DFT (PBEsol) predicts that the band of the O-H stretch of weakly hydrogen-bonded OH bonded to Si (the lower in wavenumber of 2 such; one mode per cell) at the reacting site after the step O-SiMe3* + [AlMe2(OiPr)]2 → O-Al2Me3(OiPr)2* + SiMe4 (earlier: SiMe3(NMe2) binds at O-H and loses NMe2 as HNMe2) on (101) surface of α-cristobalite SiO₂ with 4.9 Q³ silanols/nm² (simulation cell of 1.6 nm²) (remark: such values missed their lab check in r2SCAN+rVV10; the product may have lower forms) has a harmonic wavenumber of 3523 cm-1. hybrid DFT (HSE06) gives near-interfacial V_O defect with one N atom added, a-HfO₂ on a-SiO₂, model #2 (0.3 Å into the a-HfO₂ from interface 1) (remark: one site in one model; the passivant doesn't stay bonded at the defect; includes a wider rearrangement of the stack; its depth differs with its charge; this method missed its lab check) a transition level above valence band of amorphous HfO2 (+4/+1) of 1.28 eV. hybrid DFT (HSE06) predicts that a germanium dopant on an aluminum site (Ge_Al) in zincblende aluminum arsenide (total magnetic moment 0 μB for q = +1 and 1 μB for q = 0) (remark: such values missed their lab check) has an emission width at 0 K (hole capture at charge 0) of 0.18 eV. ωB97X-D3(BJ) predicts that an intermediate in the gas-phase ligand-exchange reaction RhCl(PF₃)₂ + SiH(CH₃)₃ → RhH(PF₃)₂ + SiCl(CH₃)₃ (singlet state, reacting bonds present: old Rh–Cl and new Rh–H only) has a Si-Cl distance (bond that the reaction forms) of 3.37 Å and a Si-Cl Mayer bond order (bond that the reaction forms) of 0.00. PBEsol ΔSCF on r2SCAN+rVV10 geometries gives an F atom (bonded to 3 W of the surface) of reacted CF2 (split into CF (on W) and F (on W)) on bare (110)-oriented tungsten surface (surface coverage 0.88 nm⁻²) (remark: not checked against measurements; other products may be lower) a core-level F 1s binding-energy shift (relative to F bonded to C in gaseous CF2, after adding the adsorbate-free surface's work function) of -5.66 eV. DFT (r2SCAN) predicts that S bound to the C vacancy in tungsten carbide (WC) (P-6m2) (remark: not checked against measurements) has a log10 of the vacancies per host atom needed to trap half of the S (100 °C) of -103.1, a log10 of the vacancies per host atom needed to trap half of the S (400 °C) of -56.9 and a log10 of the vacancies per host atom needed to trap half of the S (800 °C) of -35.4. r2SCAN on HSE06 geometries gives a complex of an aluminum dopant on a gallium site and a magnesium dopant on a gallium site (Al_Ga–Mg_Ga) in β-gallium(III) oxide (charge 0, spin 1/2, on the Ga site with 6 O at a mean 2.00 Å and the Ga site with 6 O at a mean 2.00 Å, about C1 symmetry, nucleus: O with 3 Ga at 1.84 to 1.96 Å, 3.05 Å from the atom with the most spin) (remark: in a test radical the isotropic part was over 25% off the all-electron value) an isotropic ¹⁷O hyperfine coupling a of -6.06 MHz and an axial ¹⁷O hyperfine coupling b (A∥ = a + 2b) of -6.28 MHz. r2SCAN on r2SCAN+rVV10 geometries predicts that a Cl atom (in Cl2OW; bonded to W, and to Al of the surface) of reacted WOCl4 (split into Cl2OW (on Al and O) and 2 × Cl (on Al)) on clean α-Al₂O₃(0001) (surface coverage 0.73 nm⁻²) (remark: other products may be lower) has a Bader charge of Cl (ground state) of -0.70 e, a Bader charge of Cl (with the core hole, counting its charge) of 0.02 e and an adsorbate's gain of Bader electrons with the core hole (which overstates the charge transfer) of 0.23. rev-vdW-DF2//r2SCAN+rVV10 predicts that the etch step (*Si)3SiBr + Cl(g) → Si-Cl-Si, with the radical bridging the two atoms whose bond has parted (Cl• breaking the Si-Si back bond) on Si(111):Br with one Br per top Si (cell area 1.15 nm²) (remark: r2SCAN+rVV10 missed its lab check on barriers; a higher saddle may lie on the way; a lower path may exist; any barrier to the etchant's arrival is left out; semilocal DFT tends to lower or remove radicals' barriers; the saddle covers only a later part of the step; without the halogen atom's spin-orbit coupling) has a transition-state energy (relative to the separated reactants) of 0.38 eV. RPBE//rev-vdW-DF2 gives a Mo(CO) surface species on tetragonal MoSi₂(110) with Mo and Si in the outermost layer (remark: the same calculation in rev-vdW-DF2 missed its lab check; some starts fell apart, so it may be short-lived) a formation energy (against Mo(s), CH4(g), H2O(g) and H2(g)) of 3.09 eV. DFT (r2SCAN) predicts that calcium diffusing by the vacancy mechanism in aluminum (Al) (Fm-3m) (on the Al sublattice, in a pair with one Al vacancy) has a magnetic moment of Ca (at the transition state) of 0 μB, a relaxation volume (at the transition state) of 16.6 Å³ and a shortest Ca-Al distance (at the transition state) of 2.89 Å. HSE06 on r2SCAN geometries predicts that a Ga atom (bonded to 4 O; 3.39 Å from the defect) at an O vacancy (charge +2; the missing O was bonded to 2 In and 2 Ga; nearest metals In at 1.8 Å, Ga at 2.1 Å, In at 2.2 Å, Ga at 2.6 Å and Ga at 3.4 Å) in amorphous In-Ga oxide (In:Ga = 2:1) (remark: such values missed their lab check; a learned potential made the glass; includes a lasting rearrangement of the glass) has a quadrupole coupling C_Q of ⁷¹Ga of 20.5 MHz. DD-RSH-CAM gives a tin dopant on a bismuth site (Sn_Bi) in rhombohedral bismuth(III) selenide (remark: spin-orbit coupling matters here, and is left out; this method missed its lab check) a transition level above valence band (+1/-1) of 0.45 eV and a transition level below conduction band (+1/-1) of 0.29 eV. BEEF-vdW on rev-vdW-DF2 geometries gives an ordered monolayer of the phosphonic acid C7H9O3P (R-PO(OH)2 → RPO3H* + ½ H2, R = benzyl) on bare (110)-oriented molybdenum surface (remark: this kind of calculation missed its lab check) a packing density with the lowest energy per molecule (out of 3.58, 4.09 and 4.77) of 4.09 molecules/nm². ωB97M-V//r2SCAN+rVV10 gives the etch reaction YF3(s) + 3 HI(g) → YI3(g) + 3 HF(g) of bulk YF3 (Pnma) (remark: only r2SCAN+rVV10 has a lab check's verdict) an overall reaction energy per atom removed of 5.12 eV. r2SCAN+rVV10 gives the reaction Si-O + HCl → Si-Cl + H-O of one molecule with one Si-O bond in B-doped silica glass with B/Si = 4/15 (simulated as Si₃₀B₈O₇₂) (at one 1.62 Å bond picked for a low transition state, with the attacked Si bonded to 4 O, and the leaving O to 1 B and 1 Si at an angle of 136° to the bond, with the molecule beside it, before it reacts) (remark: the glass is a bond-switching model) a distance from the attacked Si to the leaving O of 1.63 Å, a distance from the attacked Si to the molecule's Cl of 3.50 Å, a distance from the molecule's Cl to the transferred H of 1.29 Å and a distance from the leaving O to the transferred H of 1.95 Å. DFT (r2SCAN) predicts that diffusion of interstitial tin in tantalum mononitride (TaN) (P-6m2) has a Bader charge of Sn (at the transition state) of 0.12 e, a magnetic moment of Sn (at the transition state) of 0 μB, a relaxation volume (at the transition state) of 34.7 Å³, a shortest Sn-N distance (at the transition state) of 2.14 Å and a shortest Sn-Ta distance (at the transition state) of 2.37 Å. HISS gives interstitial H near the interface of GeO2 on Ge(111) (2.2 Å into the amorphous GeO2 from interface 1, bonded to 1 O at charge +1, bonded to 1 O at charge -1, Fermi level at the VBM of Ge, against H2 molecules) (remark: one site in one model; the H stays a proton, with its electrons on the stack's own atoms; not checked against measurements) a formation energy (charge 0) of 0.67 eV. ωB97X-D3(BJ) predicts that the gas-phase oxidative addition RhCp + HF → RhHCpF has a F-H distance (broken bond, in the product) of 2.42 Å, a F-H Mayer bond order (broken bond, in the product) of 0.00, a Rh-F distance (new bond in the product) of 1.92 Å, a Rh-F Mayer bond order (new bond in the product) of 0.64, a Rh-H distance (new bond in the product) of 1.55 Å and a Rh-H Mayer bond order (new bond in the product) of 0.92. rev-vdW-DF2 gives an ordered monolayer of C6H6O (R-OH → RO* + ½ H2, R = phenyl) on bare Au(111) (remark: this kind of calculation missed its lab check; without the herringbone reconstruction) a packing density with the lowest energy per molecule (out of 3.43, 3.92 and 4.58) of 3.43 molecules/nm². rev-vdW-DF2 gives the reaction Ni(acac)* + H* → Ni* + Hacac* on Ni/Si-terminated NiSi(010) (axes b < a < c) (Hacac: acetylacetone (enol), acac: acetylacetonate) (remark: this method puts whole depositions too far uphill) a reaction energy (each species adsorbed separately) of -0.38 eV. DFT (r2SCAN) gives an O atom (bonded to 1 In and 2 Ga; 2.90 Å from the defect) at interstitial H (charge +1; as a hydroxyl; nearest metals Zn at 2.4 Å, Ga at 2.6 Å, In at 2.7 Å, Ga at 2.9 Å and Ga at 3.3 Å) in amorphous mixed oxide of indium, gallium and zinc in the atomic proportions 1:4:1 (remark: not checked against measurements; a learned potential made the glass; without the cell's charged background, about 0.2 eV higher per unit of positive charge; with the core hole its sign may differ) an initial-state O 1s binding-energy shift (relative to its element's mean in the defect-free film) of -0.39 eV and an initial-state O 1s binding-energy shift (relative to the same atom without the defect) of 0.03 eV. r2SCAN+rVV10 predicts that polar orthorhombic (Pca21) Hf0.5Zr0.5O2 with Sr on 3.12% of the cation sites and compensating vacancies on 1.56% of the O sites ((001) film at -1% biaxial strain, one quasi-random Zr16Hf15SrO63 cell, lowest unconstrained path found for polarization reversal in 32 formula units) (remark: not checked against measurements) has a switching barrier of 32.8 meV per formula unit. r2SCAN ΔSCF on r2SCAN+rVV10 geometries predicts that an N atom (in C11H24HfN3; bonded to H, 2 C and Hf) of reacted HfCp(NMe2)3 (turned into C11H24HfN3 (with H from the slab, on O)) on β-Si3N4(0001) with 6.0 OH and 6.0 NH per nm² (coverage 0.67 per nm²) (remark: not checked against measurements; the surface is metastable, as it has a lower form; other products may be lower) has a core-level N 1s binding-energy shift (relative to N bonded to 2 C and Hf in gaseous HfCp(NMe2)3, a mean over 3 such atoms) of 2.49 eV, an initial-state part of the N 1s shift (relative to N bonded to 2 C and Hf in gaseous HfCp(NMe2)3, a mean over 3 such atoms) of 2.75 eV and a final-state (screening) part of the N 1s shift (relative to N bonded to 2 C and Hf in gaseous HfCp(NMe2)3, a mean over 3 such atoms) of -0.26 eV.